Simulation summary

Crystal  Symmetry  Case  Theory  Remark  Result
NaCuTiS<sub>3</sub>  Pnma  point defect H<sub>i</sub>, optimal growth conditions for forming the defect  r²SCAN with HSE06 band edges  further charges may be stable  energy of defect formation with the Fermi level at the gap centre 1.15 eV
zinc silicate  I-42d  point defect O<sub>i</sub>  r²SCAN with HSE06 band edges  further charges may be stable  photoluminescence linewidth at room temperature for recombination of a valence-band hole with the defect in charge state -2 0.57 eV